Calculated properties

[r²SCAN+rVV10] bare Ru(0001) slab, RuO4 adsorbed on a full inhibitor layer of CF3COOH (bound by CF3COOH → C2O2F3* + ½ H2; 6.3 per nm²), 1.57 nm² cell (remark: it binds more strongly between the inhibitors): closest Ru···F contact, Ru of the molecule to F of an inhibitor = 3.43 angstrom, height of the precursor Ru atom above the topmost heavy atom of the undisturbed layer = 2.7 angstrom, Bader net charge of the adsorbate = 0.00 e